Computed values

With PET-OMAD-S (machine-learned potential), we obtain for cubic SrTiO3 in Pm-3m (-3% uniaxial strain along [001]) a strain-induced change in total energy of 10.59 meV/atom and a uniaxial stress (+ tensile, − compressive) of -10.01 GPa.
Calculations on monoclinic PdPtI₄ in No. 7 with GLLB-SC yield a calculated minimum vertical band gap of 1.200 eV.
Calculations on Cd3TeO6 in P21/c (-1% biaxial strain in the (001) plane) with PET-MAD-S 1.6 (machine-learned potential) yield an average volume per atom of 12.5 A^3/atom.
Calculations on rhombohedral SnSi₃ in No. 160 (on the lattice of GeSi3) with PBEsol yield a density of states within about 0.2 eV of the Fermi energy of 0.088 states/eV per atom.
Calculations on rhombohedral SnPbSTe in No. 160 with mBJ yield an orientationally averaged effective hole mass (harmonic average) of 0.535 m0.
With PET-OMat-S (machine-learned potential), we obtain for cubic CuAlCr₄S₈ in No. 216 (-2% biaxial strain in the (111) plane) a strain-induced change in total energy of 7.613 meV/atom and an average in-plane normal stress (+ tensile, − compressive) of -3.502 GPa.
With r2SCAN, we obtain for hexagonal YGaO₃ in No. 185 (on the lattice of ScGaO3) a c44 of 116.0 GPa, a Poisson's ratio from the Hill-averaged bulk and shear moduli of 0.357, a vL (polycrystal) of 7.870 km/s, a speed of sound (shear waves, polycrystal) of 3.708 km/s and a θD from the mean sound velocity of 561.0 K.
Calculations on rock-salt ScN in Fm-3m with PBEsol yield a vL (polycrystal) of 9.968 km/s, a speed of sound (shear waves, polycrystal) of 6.159 km/s and a θD from the mean sound velocity of 904.5 K. In the lab, it shows a Debye temperature of 721 K.